Within PBEsol ΔSCF on r2SCAN+rVV10 geometries, a surface Rh atom (bonded to 9 Rh, and to C of the adsorbate; 0.1 Å above the adsorbate-free surface's top heavy atom; one of 2 alike) beside intact adsorbed CF2 on pristine rhodium (111) substrate (adsorbed at a surface density of 1.01 × 10¹⁴ per cm²) (remark: its lab check passed, but had no case like this) is found to have a core-level Rh 3d5/2 binding energy (from the Fermi level, calibrated to one measured line) of 307.03 eV and a core-level Rh 3d5/2 binding-energy shift (relative to the substrate's own line) of -0.19 eV.